{"compound": "Ca2GeSiSr2(100) surface", "space_group": "Pmn2_1, No. 31", "system": "7.4 Å film", "method": "PW91", "remark": "doubtful: it includes the strain energy of another functional's geometry", "γ_surf [J/m^2]": 0.75}
{"compound": "HfWO4", "space_group": "P21", "system": "(100) surface, 9.8 Å film", "method": "GGA-PBEsol", "γ_surf [J/m^2]": 1.27}
{"compound": "Fe(110) surface", "space_group": "Fm-3m, No. 225", "system": "10.8 Å film", "method": "revPBE", "remark": "doubtful: it includes the strain energy of another functional's geometry", "γ_surf [J/m^2]": 2.99, "observed": "Fe (Im-3m): mean surface energy 2.1 J/m² (generally measured just below the melting point)"}
{"compound": "KH", "space_group": "Fm-3m", "system": "(001) surface, 11.2 Å film", "method": "r²SCAN+D3(BJ)", "remark": "doubtful: it includes the strain energy of another functional's geometry", "γ_surf [J/m^2]": 0.23}
{"compound": "L12 Fe3Pt(111) surface", "space_group": "Pm-3m, No. 221", "system": "4.2 Å film", "method": "MEAM (force field)", "γ_surf [J/m^2]": 2.31}
{"compound": "B2V3(100) surface", "space_group": "P4/mbm, No. 127", "system": "11.4 Å film", "method": "DFT-LDA", "remark": "doubtful: it includes the strain energy of another functional's geometry", "γ_surf [J/m^2]": 4.48}
{"compound": "CuO3Sr2(001) surface", "space_group": "Immm, No. 71", "system": "6.4 Å film", "method": "GGA-PBE", "γ_surf [J/m^2]": 0.57}
{"compound": "CaGe2(11-20) surface", "space_group": "P-3m1, No. 164", "system": "10.1 Å film", "method": "GGA-PBE", "γ_surf [J/m^2]": 0.66}
{"compound": "PtPdSi2", "space_group": "Pmn21", "system": "(100) surface, 3.6 Å film", "method": "PET-OMAD-S (machine-learned potential)", "γ_surf [J/m^2]": 1.43}
{"compound": "NiAs-type MoN(10-10) surface", "space_group": "P6_3/mmc, No. 194", "system": "10.0 Å film", "method": "GGA-PBE", "remark": "doubtful: it includes the strain energy of another functional's geometry", "γ_surf [J/m^2]": 1.39}
{"compound": "Cs2I6Sn double perovskite(111) surface", "system": "13.9 Å film", "method": "PET-OMat-S (machine-learned potential)", "γ_surf [J/m^2]": 0.02}
{"compound": "SiZr2(101) surface", "space_group": "I4/mcm, No. 140", "system": "10.3 Å film", "method": "GGA-PBE", "remark": "doubtful: it includes the strain energy of another functional's geometry", "γ_surf [J/m^2]": 1.97}
{"compound": "CuO", "space_group": "P42/mmc", "system": "(101) surface, 12.6 Å film", "method": "GGA-PBEsol", "γ_surf [J/m^2]": 0.74}
{"compound": "WC-type NTa(11-20) surface", "system": "5.9 Å film", "method": "PW91", "remark": "doubtful: it includes the strain energy of another functional's geometry", "γ_surf [J/m^2]": 3.02}
{"compound": "AgCuIn4(100) surface", "space_group": "I422, No. 97", "system": "10.3 Å film", "method": "GGA-PBE", "γ_surf [J/m^2]": 0.51}
{"compound": "LaO3Y(11-20) surface", "space_group": "P3m1, No. 156", "system": "3.8 Å film", "method": "PET-OMat-S (machine-learned potential)", "γ_surf [J/m^2]": 0.88}
{"compound": "low quartz (O2Si)", "system": "(0001) surface, 7.3 Å film", "method": "DFT-LDA", "remark": "doubtful: it includes the strain energy of another functional's geometry", "γ_surf [J/m^2]": 2.54, "observed": "O2Si (quartz, P3121): mean surface energy 0.78 J/m² (powder)"}
{"compound": "InCu3O2", "space_group": "R-3m", "system": "(0001) surface, 9.8 Å film", "method": "WC", "γ_surf [J/m^2]": 0.27}
{"compound": "W2C", "space_group": "Pbcn", "system": "(010) surface, 12.1 Å film", "method": "GGA-PBEsol", "γ_surf [J/m^2]": 3.51}
{"compound": "MoP2(010) surface", "space_group": "Cmc2_1, No. 36", "system": "22.3 Å film", "method": "DFT-LDA", "remark": "doubtful: it includes the strain energy of another functional's geometry", "γ_surf [J/m^2]": 1.69}
{"compound": "half-Heusler NiSnTi(110) surface", "system": "4.1 Å film", "method": "GGA-PBE", "remark": "doubtful: it includes the strain energy of another functional's geometry", "γ_surf [J/m^2]": 1.58}
{"compound": "HfO4Ti(100) surface", "space_group": "I-4m2, No. 119", "system": "3.9 Å film", "method": "PET-OMat-S (machine-learned potential)", "γ_surf [J/m^2]": 0.63}
{"compound": "FeNi2Pt(11-20) surface", "space_group": "P-6m2, No. 187", "system": "3.9 Å film", "method": "EAM (force field)", "γ_surf [J/m^2]": 2.30}
{"compound": "AuLi2Mg3(10-10) surface", "space_group": "P-3m1, No. 164", "system": "4.0 Å film", "method": "SevenNet-0 (machine-learned potential)", "γ_surf [J/m^2]": 0.67}
{"compound": "CGePb2(11-20) surface", "space_group": "R3m, No. 160", "system": "4.9 Å film", "method": "DFT-LDA", "remark": "doubtful: it includes the strain energy of another functional's geometry", "γ_surf [J/m^2]": 0.87}
{"compound": "hexagonal La2O2S(11-20) surface", "space_group": "P-3m1, No. 164", "system": "6.0 Å film", "method": "MACE-MPA-0+D3(BJ) (machine-learned potential)", "γ_surf [J/m^2]": 1.19}
{"compound": "layered α-AlLiO2(11-20) surface", "system": "7.0 Å film", "method": "GGA-PBE", "remark": "doubtful: it includes the strain energy of another functional's geometry", "γ_surf [J/m^2]": 2.04}
{"compound": "zinc-blende AlP", "space_group": "F-43m", "system": "(110) surface, 5.8 Å film", "method": "CHGNet 0.3.0 (machine-learned potential)", "γ_surf [J/m^2]": 0.58}
{"compound": "Cu2Pt(11-20) surface", "space_group": "P-3m1, No. 164", "system": "5.4 Å film", "method": "GGA-PBEsol", "remark": "doubtful: it includes the strain energy of another functional's geometry", "γ_surf [J/m^2]": 2.21}
{"compound": "zinc-blende GaN(110) surface", "system": "11.3 Å film", "method": "r2SCAN meta-GGA", "γ_surf [J/m^2]": 2.02}
{"compound": "MnP-type NiSi(100) surface", "system": "7.7 Å film", "method": "revPBE", "remark": "doubtful: it includes the strain energy of another functional's geometry", "γ_surf [J/m^2]": 2.07}
{"compound": "MoSi4W(001) surface", "space_group": "I4_1/amd, No. 141", "system": "11.7 Å film", "method": "r2SCAN meta-GGA", "remark": "doubtful: it includes the strain energy of another functional's geometry", "γ_surf [J/m^2]": 2.59}